Relaxed structures from a DFT study of these cases:
- tricarbonyl(trimethylenemethane)ruthenium adsorbed on a full inhibitor layer of p-toluidine (bound by toluidine → C7H8N* + ½ H2; 4.0 per nm²) on bare Cu(111)
- the reaction Ru(tmm)(CO)3 → Ru(tmm)(CO)2* + CO* (Ru(tmm)(CO)3 = tricarbonyl(trimethylenemethane)ruthenium) at a full inhibitor layer of p-toluidine (bound by toluidine → C7H8N* + ½ H2; 4.0 per nm²) on bare Cu(111)
- the reaction Ru(tmm)(CO)3 → Ru(CO)3* + tmm* (Ru(tmm)(CO)3 = tricarbonyl(trimethylenemethane)ruthenium) at a full inhibitor layer of p-toluidine (bound by toluidine → C7H8N* + ½ H2; 4.0 per nm²) on bare Cu(111)
- tricarbonyl(trimethylenemethane)ruthenium adsorbed on a full inhibitor layer of p-toluidine (bound by toluidine → C7H8N* + ½ H2; 4.0 per nm²), less one molecule per cell, on bare Cu(111)
- the reaction Ru(tmm)(CO)3 → Ru(tmm)(CO)2* + CO* (Ru(tmm)(CO)3 = tricarbonyl(trimethylenemethane)ruthenium) at a full inhibitor layer of p-toluidine (bound by toluidine → C7H8N* + ½ H2; 4.0 per nm²), less one molecule per cell, on bare Cu(111)
- the reaction Ru(tmm)(CO)3 → Ru(CO)3* + tmm* (Ru(tmm)(CO)3 = tricarbonyl(trimethylenemethane)ruthenium) at a full inhibitor layer of p-toluidine (bound by toluidine → C7H8N* + ½ H2; 4.0 per nm²), less one molecule per cell, on bare Cu(111)

They can include metastable forms and reference structures, such as a clean host or a free molecule. Learned potentials proposed many of the starting structures, and made any amorphous part.

A slab (C42Cu108H48N6), relaxed in r2SCAN+rVV10 with the first 54 atoms held:
204
Lattice="13.0813 0 0 -6.5407 11.3288 0 0 0 27.5" pbc="T T F"
Cu 2.907 0 6
Cu 7.267 0 6
Cu 11.628 0 6
Cu 0.727 1.259 6
Cu 5.087 1.259 6
Cu 9.448 1.259 6
Cu -1.454 2.518 6
Cu 2.907 2.518 6
Cu 7.267 2.518 6
Cu 0.727 3.776 6
Cu 5.087 3.776 6
Cu 9.448 3.776 6
Cu -1.454 5.035 6
Cu 2.907 5.035 6
Cu 7.267 5.035 6
Cu -3.634 6.294 6
Cu 0.727 6.294 6
Cu 5.087 6.294 6
Cu -1.454 7.553 6
Cu 2.907 7.553 6
Cu 7.267 7.553 6
Cu -3.634 8.811 6
Cu 0.727 8.811 6
Cu 5.087 8.811 6
Cu -5.814 10.07 6
Cu -1.453 10.07 6
Cu 2.907 10.07 6
Cu 1.454 0 8.055
Cu 5.814 0 8.055
Cu 10.174 0 8.055
Cu -0.727 1.259 8.055
Cu 3.634 1.259 8.055
Cu 7.994 1.259 8.055
Cu 1.454 2.518 8.055
Cu 5.814 2.518 8.055
Cu 10.174 2.518 8.055
Cu -0.727 3.776 8.055
Cu 3.634 3.776 8.055
Cu 7.994 3.776 8.055
Cu -2.907 5.035 8.055
Cu 1.454 5.035 8.055
Cu 5.814 5.035 8.055
Cu -0.727 6.294 8.055
Cu 3.634 6.294 8.055
Cu 7.994 6.294 8.055
Cu -2.907 7.553 8.055
Cu 1.454 7.553 8.055
Cu 5.814 7.553 8.055
Cu -5.087 8.811 8.055
Cu -0.727 8.811 8.055
Cu 3.634 8.811 8.055
Cu -2.907 10.07 8.055
Cu 1.454 10.07 8.055
Cu 5.814 10.07 8.055
Cu 4.355 10.06 10.042
Cu 8.707 0.009 10.073
Cu 2.176 1.265 10.14
Cu 6.522 1.254 10.098
Cu 10.896 1.272 10.059
Cu 4.336 2.487 10.119
Cu 2.169 3.76 10.092
Cu 6.534 3.757 10.071
Cu 10.888 3.756 10.1
Cu -0.003 4.975 10.082
Cu 8.738 5.002 10.105
Cu 4.336 5.072 10.115
Cu -2.182 6.283 10.077
Cu 2.169 6.276 10.099
Cu 6.518 6.297 10.106
Cu -0.002 7.547 10.109
Cu 4.324 7.538 10.129
Cu 8.688 7.523 10.126
Cu -2.196 8.788 10.08
Cu 2.162 8.79 10.102
Cu 6.57 8.814 10.122
Cu 0.013 10.026 10.121
Cu -4.372 10.053 10.108
Cu -6.52 11.323 10.101
Cu -2.158 11.326 10.109
Cu 0.038 2.498 10.166
Cu 8.683 2.521 10.155
Cu 11.566 0.014 12.019
Cu 5.078 3.848 11.999
Cu 0.643 6.192 12.019
Cu 5.059 8.882 12.018
Cu 9.44 1.229 12.122
Cu -1.433 2.485 12.079
Cu -1.481 5.024 12.08
Cu 2.837 5.025 12.14
Cu 7.29 5 12.057
Cu 9.451 6.277 12.143
Cu -1.474 7.515 12.133
Cu -3.624 8.768 12.123
Cu -1.443 9.998 12.103
Cu 2.911 10.094 12.059
Cu -3.574 11.295 12.078
Cu 0.744 11.278 12.077
Cu 0.74 1.202 12.232
Cu 5.082 1.19 12.237
Cu 2.898 2.517 12.211
Cu 7.203 2.48 12.213
Cu 2.859 7.541 12.192
Cu 7.273 7.553 12.239
Cu 9.506 3.704 12.258
Cu 5.079 6.302 12.255
Cu 0.724 8.799 12.298
Cu -5.806 10.065 12.262
H 1.269 3.613 13.641
N 2.261 3.839 13.589
N 5.958 2.081 13.801
N 5.839 7.313 13.804
N 1.712 7.865 13.836
N -5.992 11.311 13.856
H 5.409 2.912 14.026
H 12.657 0.108 14.134
Cu 8.64 5.004 14.097
H 1.109 7.079 14.079
H 5.386 8.191 14.07
H -3.357 10.718 14.117
N 9.44 3.152 14.197
H 3.516 9.85 14.153
H 0.542 10.972 14.296
H 8.669 2.511 14.375
H 3.803 5.837 14.426
H -1.4 4.589 14.53
H 6.299 4.844 14.667
C 2.789 4.004 14.896
C 6.667 6.951 14.86
C 6.315 1.524 15.04
C 2.284 8.309 15.031
C -5.238 11.263 15.036
C 6.952 5.588 15.113
C 3.246 9.324 15.073
C -3.874 10.954 15.052
C 6.904 0.264 15.177
C 10.352 3.05 15.248
C 3.598 5.103 15.2
C -1.606 3.888 15.339
H 7.029 8.955 15.54
H 1.883 2.243 15.726
C 7.25 7.907 15.702
C 2.495 3.11 15.931
H 5.568 3.213 16.14
C 6.06 2.25 16.214
C 7.844 5.225 16.151
H -2.095 10.672 16.197
C -3.156 10.9 16.234
C 0.69 0.178 16.274
H 12.727 0.474 16.299
H 9.253 1.494 16.255
C 10.106 2.165 16.31
H 1.173 6.937 16.263
C 1.926 7.72 16.256
C 3.857 9.689 16.262
H 4.597 10.481 16.252
H 7.946 4.178 16.423
C 0.678 11.09 16.433
C -0.813 3.887 16.477
H 0.036 4.561 16.533
C 4.076 5.313 16.485
H 1.11 10.101 16.509
H 4.673 6.197 16.687
C 8.146 7.537 16.692
C 8.486 6.199 16.924
C 2.983 3.326 17.212
H -4.479 8.316 17.295
C 10.906 2.182 17.443
C 2.538 8.095 17.44
C 1.406 0.089 17.46
C 6.397 1.749 17.459
C 3.777 4.431 17.52
C 3.534 9.074 17.471
C -3.772 11.121 17.468
C 6.987 0.492 17.597
C -1.093 3.055 17.565
H 9.709 4.758 17.948
H -2.71 6.392 17.936
H 2.761 2.599 17.985
C 9.446 5.814 18.008
H 10.665 1.512 18.264
H 6.184 2.346 18.341
H 0.892 0.269 18.399
H 2.245 7.599 18.361
H 4.864 10.319 18.61
H 0.71 2.654 18.67
C 4.237 9.437 18.746
H -2.264 10.26 18.744
C -2.984 11.082 18.743
C -0.271 3.111 18.817
H 4.139 0.673 18.868
C 4.306 4.67 18.904
H 5.398 4.725 18.906
H 0.938 10.2 18.919
C 0.841 11.286 18.942
H 9.02 6.007 18.998
H -0.093 4.143 19.128
H 4.887 8.624 19.084
H 8.348 0.365 19.26
H 3.942 5.619 19.308
H -0.765 2.588 19.637
H 4.004 3.877 19.59
H 3.527 9.641 19.551
H -3.636 10.975 19.611
H 6.652 0.225 19.709

A slab (C42Cu108H46N5O3Ru), relaxed in r2SCAN+rVV10 with the first 54 atoms held:
205
Lattice="13.0813 0 0 -6.5407 11.3288 0 0 0 27.5" pbc="T T F"
Cu 2.907 0 6
Cu 7.267 0 6
Cu 11.628 0 6
Cu 0.727 1.259 6
Cu 5.087 1.259 6
Cu 9.448 1.259 6
Cu -1.454 2.518 6
Cu 2.907 2.518 6
Cu 7.267 2.518 6
Cu 0.727 3.776 6
Cu 5.087 3.776 6
Cu 9.448 3.776 6
Cu -1.454 5.035 6
Cu 2.907 5.035 6
Cu 7.267 5.035 6
Cu -3.634 6.294 6
Cu 0.727 6.294 6
Cu 5.087 6.294 6
Cu -1.454 7.553 6
Cu 2.907 7.553 6
Cu 7.267 7.553 6
Cu -3.634 8.811 6
Cu 0.727 8.811 6
Cu 5.087 8.811 6
Cu -5.814 10.07 6
Cu -1.453 10.07 6
Cu 2.907 10.07 6
Cu 1.454 0 8.055
Cu 5.814 0 8.055
Cu 10.174 0 8.055
Cu -0.727 1.259 8.055
Cu 3.634 1.259 8.055
Cu 7.994 1.259 8.055
Cu 1.454 2.518 8.055
Cu 5.814 2.518 8.055
Cu 10.174 2.518 8.055
Cu -0.727 3.776 8.055
Cu 3.634 3.776 8.055
Cu 7.994 3.776 8.055
Cu -2.907 5.035 8.055
Cu 1.454 5.035 8.055
Cu 5.814 5.035 8.055
Cu -0.727 6.294 8.055
Cu 3.634 6.294 8.055
Cu 7.994 6.294 8.055
Cu -2.907 7.553 8.055
Cu 1.454 7.553 8.055
Cu 5.814 7.553 8.055
Cu -5.087 8.811 8.055
Cu -0.727 8.811 8.055
Cu 3.634 8.811 8.055
Cu -2.907 10.07 8.055
Cu 1.454 10.07 8.055
Cu 5.814 10.07 8.055
Cu 13.075 0.003 10.099
Cu 6.51 1.233 10.11
Cu 10.91 1.226 10.091
Cu 2.146 1.278 10.136
Cu -0.002 2.495 10.074
Cu 8.716 2.496 10.068
Cu 2.185 3.771 10.101
Cu 6.526 3.757 10.064
Cu 10.893 3.777 10.053
Cu 4.336 5.007 10.109
Cu 8.716 5.02 10.072
Cu 0.01 5.069 10.091
Cu -2.191 6.295 10.075
Cu 6.547 6.299 10.111
Cu 4.339 7.537 10.089
Cu 8.713 7.534 10.121
Cu -0.001 7.55 10.101
Cu 2.157 8.776 10.116
Cu 6.54 8.77 10.097
Cu -4.368 10.04 10.072
Cu 4.381 10.069 10.121
Cu -2.182 11.324 10.105
Cu 2.166 11.305 10.078
Cu 4.348 2.471 10.153
Cu 2.188 6.259 10.189
Cu -2.203 8.841 10.159
Cu -0.02 10.038 10.171
Cu 11.574 2.576 12.029
Cu 0.645 3.795 12.029
Cu 7.229 10.048 12.039
Cu -3.73 11.307 12.032
Cu 9.459 1.246 12.089
Cu 7.293 2.498 12.084
Cu 5.154 3.738 12.099
Cu 9.441 3.727 12.107
Cu -1.458 5.031 12.099
Cu 7.269 4.985 12.068
Cu 5.105 6.242 12.099
Cu 9.469 6.193 12.098
Cu -1.523 7.541 12.07
Cu 5.102 8.772 12.106
Cu 2.92 10.05 12.071
Cu 0.788 11.315 12.118
Cu 2.863 2.478 12.2
Cu 0.705 6.29 12.226
Cu 2.995 7.515 12.171
Cu -3.696 8.788 12.221
Cu 0.657 8.822 12.231
Cu 5.093 1.243 12.264
Cu 0.665 1.269 12.259
Cu 2.937 4.976 12.296
Cu 7.229 7.489 12.275
Cu -1.537 10.082 12.276
Cu 5.072 11.291 12.262
N 2.699 3.682 13.818
N 0.826 7.641 13.796
N 8.389 7.932 13.816
N 4.905 0.092 13.873
N -0.512 0.886 13.851
H 7.457 0.907 14.036
H 2.744 9.482 14.032
H 11.888 1.611 14.077
H 1.727 3.618 14.114
H 5.284 4.286 14.232
H 3.968 0.104 14.272
H 7.898 5.328 14.284
H 0.021 7.345 14.339
H -4.859 10.773 14.323
C 3.021 8.501 14.425
H -4.969 8.7 14.421
C -3.86 7.014 14.493
C 2.006 7.531 14.546
C 8.898 5.648 14.575
C 7.165 0.169 14.792
C 3.493 3.294 14.905
C -0.719 11.118 14.884
C 4.853 3.619 14.984
H -2.373 8.468 15.034
H 5.008 9.127 14.966
C -0.148 0.283 15.057
H 9.534 3.669 15.112
C 9.805 4.722 15.103
C -2.646 7.42 15.076
C 4.257 8.347 15.07
H -0.45 3.768 15.24
C -5.518 10.855 15.189
C 2.246 6.461 15.426
H 9.14 0.05 15.602
C -2.052 5.127 15.627
H 1.476 5.706 15.554
C -1.785 6.501 15.656
C 1.566 11.066 15.718
H 1.892 2.269 15.918
C 4.504 7.25 15.88
C 2.943 2.545 15.955
C 5.639 3.166 16.034
H 6.699 3.41 16.047
C -1.095 10.397 16.028
H 11.223 1.019 16.137
C -1.031 4.137 16.097
C 3.457 6.336 16.08
H -0.87 6.856 16.126
C 12.141 0.442 16.207
H -2.146 10.184 16.191
H 6.268 6.095 16.253
H 6.527 7.846 16.293
C -5.171 10.276 16.404
H -4.258 9.69 16.474
H -1.487 3.266 16.567
C 5.826 7.051 16.551
H 3.614 5.489 16.741
H -0.33 4.582 16.806
C 1.211 10.251 16.788
C -0.149 9.957 16.939
C 3.732 2.117 17.012
C 5.098 2.403 17.072
H 8.548 6.122 17.285
C 5.967 11.207 17.417
O 9.321 2.395 17.522
C -5.955 10.439 17.545
H 5.722 7.027 17.639
H 2.409 8.652 17.574
H 3.19 10.226 17.623
C 2.233 9.718 17.746
H 6.804 1.324 17.796
H 3.278 1.522 17.798
H -0.473 9.378 17.8
C 5.956 1.887 18.189
C 8.973 6.399 18.242
H -3.294 7.113 18.208
H 11.874 0.035 18.285
C 9.353 3.247 18.289
H 6.757 4.944 18.522
H 5.388 1.225 18.843
H 6.36 2.697 18.803
H -4.552 9.457 18.846
H 1.908 9.833 18.783
C -5.585 9.805 18.853
H 6.865 8.937 19.066
C 7.233 5.243 19.448
C 8.168 6.326 19.419
Ru 9.392 4.649 19.583
C -1.791 4.883 19.596
O -0.664 5.08 19.583
H -5.706 10.504 19.683
H 6.668 5.062 20.355
C 8.867 6.556 20.645
H -3.414 7.285 20.66
C 9.257 3.499 21.107
H 8.344 6.402 21.581
O 9.156 2.841 22.037

A slab (C42Cu108H46N5O3Ru), relaxed in r2SCAN+rVV10 with the first 54 atoms held:
205
Lattice="13.0813 0 0 -6.5407 11.3288 0 0 0 27.5" pbc="T T F"
Cu 2.907 0 6
Cu 7.267 0 6
Cu 11.628 0 6
Cu 0.727 1.259 6
Cu 5.087 1.259 6
Cu 9.448 1.259 6
Cu -1.454 2.518 6
Cu 2.907 2.518 6
Cu 7.267 2.518 6
Cu 0.727 3.776 6
Cu 5.087 3.776 6
Cu 9.448 3.776 6
Cu -1.454 5.035 6
Cu 2.907 5.035 6
Cu 7.267 5.035 6
Cu -3.634 6.294 6
Cu 0.727 6.294 6
Cu 5.087 6.294 6
Cu -1.454 7.553 6
Cu 2.907 7.553 6
Cu 7.267 7.553 6
Cu -3.634 8.811 6
Cu 0.727 8.811 6
Cu 5.087 8.811 6
Cu -5.814 10.07 6
Cu -1.453 10.07 6
Cu 2.907 10.07 6
Cu 1.454 0 8.055
Cu 5.814 0 8.055
Cu 10.174 0 8.055
Cu -0.727 1.259 8.055
Cu 3.634 1.259 8.055
Cu 7.994 1.259 8.055
Cu 1.454 2.518 8.055
Cu 5.814 2.518 8.055
Cu 10.174 2.518 8.055
Cu -0.727 3.776 8.055
Cu 3.634 3.776 8.055
Cu 7.994 3.776 8.055
Cu -2.907 5.035 8.055
Cu 1.454 5.035 8.055
Cu 5.814 5.035 8.055
Cu -0.727 6.294 8.055
Cu 3.634 6.294 8.055
Cu 7.994 6.294 8.055
Cu -2.907 7.553 8.055
Cu 1.454 7.553 8.055
Cu 5.814 7.553 8.055
Cu -5.087 8.811 8.055
Cu -0.727 8.811 8.055
Cu 3.634 8.811 8.055
Cu -2.907 10.07 8.055
Cu 1.454 10.07 8.055
Cu 5.814 10.07 8.055
Cu 8.719 0.017 10.069
Cu 13.065 0.02 10.141
Cu 2.15 1.246 10.075
Cu 6.519 1.231 10.086
Cu 8.731 2.512 10.064
Cu 10.915 3.744 10.086
Cu 2.173 3.756 10.087
Cu 6.539 3.771 10.101
Cu 0.024 5.026 10.125
Cu 4.365 5 10.087
Cu -2.211 6.266 10.073
Cu 2.164 6.274 10.104
Cu 6.54 6.255 10.059
Cu -0.012 7.537 10.083
Cu 8.722 7.533 10.091
Cu 4.35 7.589 10.084
Cu 2.136 8.796 10.076
Cu 6.503 8.813 10.073
Cu -4.372 10.015 10.09
Cu 4.366 10.082 10.103
Cu -2.176 11.324 10.102
Cu 10.933 1.243 10.158
Cu -0.015 2.518 10.181
Cu 4.393 2.496 10.157
Cu 8.698 5.02 10.178
Cu -2.208 8.843 10.15
Cu -0.029 10.023 10.158
Cu 7.291 2.465 12.03
Cu 5.049 6.351 12.01
Cu -1.508 7.541 12.014
Cu 7.165 7.547 11.995
Cu 2.833 10.06 12.004
Cu -3.704 11.273 12.016
Cu 9.473 1.228 12.124
Cu 2.922 2.455 12.062
Cu 9.483 3.757 12.116
Cu -1.445 5.041 12.06
Cu 2.937 5.031 12.078
Cu 2.923 7.551 12.064
Cu 7.269 10.036 12.065
Cu 0.769 11.307 12.09
Cu 5.126 1.216 12.247
Cu 5.094 3.704 12.229
Cu 0.759 3.796 12.215
Cu 7.21 5.012 12.247
Cu 9.444 6.238 12.2
Cu 0.7 6.3 12.196
Cu 0.725 1.248 12.284
Cu -1.435 2.528 12.329
Cu -3.698 8.754 12.288
Cu 0.704 8.774 12.26
Cu 5.051 8.833 12.272
Cu -1.498 10.057 12.297
Cu 5.122 11.294 12.29
N 5.915 4.602 13.81
N -4.035 7.407 13.764
N 0.511 7.48 13.819
N 4.979 0.009 13.869
C 10.121 2.698 13.86
N 4.786 10.06 13.892
H 9.364 3.498 14.015
H 8.073 7.154 13.956
H 4.022 0.23 14.132
H 9.587 1.763 14.106
C 1.744 3.964 14.065
H 5.303 5.382 14.052
H 3.137 8.054 14.055
H 3.8 10.231 14.091
H 7.279 2.311 14.195
H -0.451 7.456 14.155
O 2.689 4.611 14.346
H 0.783 10.08 14.308
H 7.311 9.229 14.353
C 1.37 1.127 14.453
H -1.564 5.015 14.516
Ru 0.336 2.738 14.627
H -2.213 9.089 14.74
O 2.066 0.264 14.81
C 11.149 2.913 14.893
C 1.334 7.257 14.931
C 2.697 7.545 14.916
C 6.42 4.106 15.019
C -3.386 7.321 15.016
C 7.18 2.938 15.086
C 5.405 9.839 15.134
C -0.854 11.243 15.081
C -1.331 4.173 15.168
C 0.353 10.544 15.193
C 6.715 9.378 15.251
H 11.351 0.833 15.355
C -2.465 8.283 15.422
H 8.634 5.546 15.615
C 11.646 1.825 15.657
C 9.338 6.313 15.922
H 4.562 7.491 15.949
C 3.508 7.246 16.001
C 0.805 6.705 16.107
H 4.216 1.013 16.205
H -1.168 4.445 16.203
C 6.216 4.81 16.216
H 5.615 5.711 16.198
H -0.253 6.488 16.153
C 5.142 0.45 16.259
H 8.387 1.639 16.276
C 7.793 2.548 16.265
C 4.696 10.064 16.326
H 3.678 10.435 16.268
C 0.991 2.981 16.376
C 0.946 10.334 16.429
C 7.278 9.131 16.496
H 1.821 9.695 16.488
H -4.777 8.791 16.553
H 11.814 1.947 16.72
C -1.958 8.268 16.716
H -1.255 9.036 17.014
C -3.235 6.311 17.209
C 1.611 6.447 17.201
C 2.986 6.698 17.17
O 1.446 3.101 17.42
C 7.63 3.272 17.445
C 6.806 4.397 17.398
C 5.758 0.258 17.487
C -2.337 7.294 17.636
C 5.257 9.807 17.564
C 0.393 10.844 17.604
C 6.562 9.322 17.677
H 9.537 5.526 17.893
H 1.167 6.026 18.098
H 6.646 4.982 18.299
C 3.86 6.386 18.348
H 4.83 6.877 18.253
H 5.296 0.677 18.376
H 4.034 5.309 18.435
H 9.192 2.271 18.534
H 4.663 9.971 18.459
C 8.271 2.826 18.725
H 8.103 8.455 18.89
C 1.038 10.558 18.928
C -1.789 7.293 19.034
C 7.184 9.031 19.011
H 1.278 9.495 19.021
H 1.978 11.106 19.044
H -1.042 8.077 19.16
H 7.606 2.166 19.291
H -1.32 6.336 19.278
H 3.4 6.718 19.282
H 8.51 3.674 19.37
H -5.645 9.951 19.546
H 6.505 8.464 19.653
H -2.577 7.457 19.774
H 0.389 10.837 19.759

A slab (C42Cu108H46N5O3Ru), relaxed in r2SCAN+rVV10 with the first 54 atoms held:
205
Lattice="13.0813 0 0 -6.5407 11.3288 0 0 0 27.5" pbc="T T F"
Cu 2.907 0 6
Cu 7.267 0 6
Cu 11.628 0 6
Cu 0.727 1.259 6
Cu 5.087 1.259 6
Cu 9.448 1.259 6
Cu -1.454 2.518 6
Cu 2.907 2.518 6
Cu 7.267 2.518 6
Cu 0.727 3.776 6
Cu 5.087 3.776 6
Cu 9.448 3.776 6
Cu -1.454 5.035 6
Cu 2.907 5.035 6
Cu 7.267 5.035 6
Cu -3.634 6.294 6
Cu 0.727 6.294 6
Cu 5.087 6.294 6
Cu -1.454 7.553 6
Cu 2.907 7.553 6
Cu 7.267 7.553 6
Cu -3.634 8.811 6
Cu 0.727 8.811 6
Cu 5.087 8.811 6
Cu -5.814 10.07 6
Cu -1.453 10.07 6
Cu 2.907 10.07 6
Cu 1.454 0 8.055
Cu 5.814 0 8.055
Cu 10.174 0 8.055
Cu -0.727 1.259 8.055
Cu 3.634 1.259 8.055
Cu 7.994 1.259 8.055
Cu 1.454 2.518 8.055
Cu 5.814 2.518 8.055
Cu 10.174 2.518 8.055
Cu -0.727 3.776 8.055
Cu 3.634 3.776 8.055
Cu 7.994 3.776 8.055
Cu -2.907 5.035 8.055
Cu 1.454 5.035 8.055
Cu 5.814 5.035 8.055
Cu -0.727 6.294 8.055
Cu 3.634 6.294 8.055
Cu 7.994 6.294 8.055
Cu -2.907 7.553 8.055
Cu 1.454 7.553 8.055
Cu 5.814 7.553 8.055
Cu -5.087 8.811 8.055
Cu -0.727 8.811 8.055
Cu 3.634 8.811 8.055
Cu -2.907 10.07 8.055
Cu 1.454 10.07 8.055
Cu 5.814 10.07 8.055
Cu -0.002 0.009 10.069
Cu 6.524 1.246 10.137
Cu 2.172 1.279 10.141
Cu 10.883 1.252 10.095
Cu -0.035 2.468 10.122
Cu 4.356 2.473 10.144
Cu 8.716 2.494 10.096
Cu 2.188 3.762 10.082
Cu 6.549 3.756 10.103
Cu 10.901 3.752 10.08
Cu 4.348 5.019 10.14
Cu 8.707 5.025 10.074
Cu -0.004 5.053 10.07
Cu -2.198 6.29 10.052
Cu 6.556 6.29 10.085
Cu -0.007 7.542 10.092
Cu 4.356 7.512 10.085
Cu 8.7 7.561 10.124
Cu -2.21 8.848 10.147
Cu 2.146 8.769 10.099
Cu 6.552 8.757 10.096
Cu 4.351 10.048 10.059
Cu -4.359 10.077 10.093
Cu 2.167 11.318 10.085
Cu 4.329 -0.001 10.172
Cu 2.172 6.244 10.154
Cu -0.026 10.024 10.151
Cu 0.636 3.78 11.976
Cu -1.54 7.548 12.039
Cu 2.903 10.006 12.049
Cu 7.172 10.061 12.008
Cu 5.161 3.735 12.107
Cu 9.445 3.811 12.091
Cu -1.486 5.045 12.062
Cu 7.298 5.003 12.141
Cu -3.615 6.266 12.068
Cu 2.977 7.507 12.104
Cu 5.082 8.792 12.068
Cu 0.766 11.266 12.095
Cu 5.06 11.296 12.051
Cu 2.758 0.019 12.184
Cu 9.451 1.178 12.156
Cu 0.639 1.27 12.246
Cu 7.355 2.493 12.207
Cu 2.95 2.591 12.181
Cu 0.686 6.244 12.19
Cu 5.123 6.272 12.179
Cu 0.706 8.733 12.25
Cu -3.679 8.846 12.204
Cu 5.141 1.261 12.282
Cu 11.56 2.526 12.252
Cu 2.92 5.028 12.302
Cu -1.476 10.074 12.277
Cu 7.299 7.514 12.403
C 6.503 6.099 13.606
N 2.436 3.78 13.805
N 0.56 7.4 13.802
N -1.56 11.316 13.844
N 1.663 0.698 13.858
H 1.427 3.63 13.888
N -4.684 8.537 13.866
H 3.032 8.415 13.954
H 4.012 0.139 14.124
H 7.605 9.12 14.138
H 2.288 1.439 14.171
H -0.378 7.279 14.18
Ru 9.653 2.574 14.343
H -0.66 3.705 14.281
H 5.724 11.069 14.325
C 9.711 0.69 14.396
H -2.09 8.654 14.397
H 0.565 9.762 14.414
H -2.477 5.339 14.552
C 7.82 2.805 14.678
H 4.81 4.56 14.709
O 6.533 5.974 14.772
C 2.755 7.778 14.802
O 3.278 10.919 14.753
C -1.237 2.989 14.863
C 1.465 7.247 14.865
C 1.18 0.08 15.034
C -0.804 11.285 15.043
O 6.792 3.039 15.141
C 2.901 3.722 15.133
C -4.059 8.151 15.07
H -0.711 2.092 15.171
C 10.107 4.643 15.219
C -2.671 8.248 15.222
C 0.275 10.425 15.224
C 6.398 10.98 15.175
C 4.172 4.161 15.482
C 10.85 3.545 15.742
H 9.274 5.05 15.781
H 4.637 8.091 15.762
H 1.081 2.87 15.916
C 3.642 7.666 15.86
H 4.601 1.525 15.985
C 1.099 6.585 16.045
H 3.047 0.26 16.092
C 5.376 0.779 16.119
H 0.121 6.116 16.111
H 7.191 7.773 16.126
C 2.082 3.212 16.153
C 8.27 7.788 16.195
C -4.533 11.302 16.162
C -2.061 7.974 16.436
C 0.944 10.356 16.44
C 5.909 10.542 16.404
C 10.112 2.597 16.507
H -0.993 8.135 16.541
H 1.765 9.655 16.548
H 4.862 10.271 16.483
H 10.606 1.689 16.836
C 4.614 4.092 16.794
H 5.615 4.441 17.024
H 9.275 2.938 17.105
C 1.97 6.527 17.122
C 3.255 7.07 17.057
C 6.049 0.71 17.326
C -4.19 7.484 17.396
C -5.025 10.876 17.38
C 2.533 3.14 17.459
C -2.804 7.56 17.541
C 6.72 10.505 17.536
C 0.574 11.155 17.516
C 3.81 3.58 17.811
H 5.214 6.926 17.927
H 1.654 6.018 18.026
H 5.752 1.375 18.13
H 1.877 2.724 18.218
C 4.174 7.044 18.24
H 8.282 7.202 18.25
H -4.35 10.829 18.23
H -1.802 6.176 18.846
C -2.125 7.222 18.835
H 4.107 7.976 18.809
C 1.324 11.096 18.815
H 8.655 0.526 18.85
H 3.927 6.227 18.917
H 1.801 10.123 18.947
C 6.195 10.062 18.867
H 5.111 10.176 18.925
H -1.235 7.837 18.983
H 6.423 9.008 19.054
C 4.286 3.494 19.232
H 5.304 3.871 19.333
H 4.272 2.462 19.596
H -2.792 7.367 19.687
H 6.643 10.637 19.68
H 0.667 11.276 19.667
H 3.646 4.07 19.907
